DFT results

1. Cu2Al2TeSe3 (space group C2): an optimally tuned hybrid with spin-orbit coupling calculated bandgap energy 2.3 eV
2. Ga4SnSb2Se (space group I-4): HSE06 hybrid DFT calculated bandgap energy 0.5 eV
3. HgAg2SiS4 (space group Pmn21): HSE06 hybrid DFT calculated minimum direct band gap 1.68 eV
4. Ti2ZrGe (space group I-4): r2SCAN meta-GGA maximum local moment m_max 0.47 Bohr magnetons, saturation magnetisation μ_0M_s 0.00 T, absolute spin polarisation at the Fermi level 0.00 %
5. Pd5B3 (001) (space group I4/mcm): r2SCAN meta-GGA workfunction 4.5 eV
6. NbTeSe (space group P3m1): r²SCAN, for the best-conducting or the mean polarisation photon energy at which the interband ε_2 reaches 1 for the best-conducting or the mean polarization 0.57 eV
7. Ir4Y5Si10 (space group P4/mbm): r2SCAN meta-GGA calculated bandgap energy 0.0 eV; vs measured: band gap 0 eV (a metal, no gap)
8. Li8GeO6 (space group P63cm): r2SCAN meta-GGA G-modulus 57 GPa, Young's modulus (Y) 138 GPa